Calculated properties

| Compound | Space group | Case | Method | Result |
|---|---|---|---|---|
| Mg3Cd5S8 | R3m | - | r2SCAN meta-GGA | a-axis lattice constant 4.100 angstrom; cell length c 80.29 angstrom; density 3.799 g/cm3; ⟨dNN⟩ 2.490 angstrom |
| trigonal Y3As2Bi | P-3m1 | -0.8% equibiaxial strain in (0001) | r2SCAN meta-GGA | a-axis lattice constant 4.174 angstrom; cell length c 10.55 angstrom; density 6.523 g/cm3; ⟨dNN⟩ 2.946 angstrom; smallest first-neighbour distance of bismuth 3.119 angstrom; maximum first-shell Bi–neighbour separation r_max 3.119 angstrom |